Calculated properties

| Compound | Method | Result |
|---|---|---|
| Σ19(331) grain boundary in Cu with substitutional S at the loose site (2-fold supercell) | PET-MAD (a learned potential) | per-defect segregation energy -0.523 eV; grain-boundary free volume 0.775 Å |
| (10-14) grain boundary in ruthenium doped interstitially with fluorine at position 1 | PET-MAD (a learned potential) | per-defect segregation energy -2.70 eV; grain boundary energy per unit area -0.00919 J/m²; grain-boundary free volume 0.542 Å |